With r2SCAN+D3(BJ), we obtain for a (001) slab of Mg1 Na1 O2 Rb1 (C2/c) (d_slab = 9.3 Å) an IP of 3.64 eV.
With hybrid DFT (HSE06), we obtain for a vanadium-for-Ta substitution (site 1 of 2) in Cu1 O3 Ta1 (C2/m) (with 12.5% vanadium) an a of 9.516 Å, a cell parameter along the b axis of 8.497 Å, a lattice parameter c of 6.871 Å, a doped-site bond distance d_avg, averaged over the 6 nearest neighbours of 1.922 Å and an atomic volume change ΔΩ/Ω0 of -1.740 %.